Within HSE06 ΔSCF on r2SCAN+rVV10 geometries, an O atom (bonded to O and 3 Zr of the surface) of adsorbed atomic O on hydroxylated monoclinic ZrO2 (-111) facet with 4.5 μ-OH groups per nm² (coverage 0.75 per nm²) (remark: its lab check passed, but had no case like this; a bond of the surface opens; less sure, as electrons probably drifted into a level that the hole pulls down) is found to have an O 1s core ionization energy (relative to the vacuum level of the surface with no adsorbate, calibrated using one experimental peak) of 537.00 eV and an O 1s relative binding energy (substrate line set to zero) of 2.37 eV.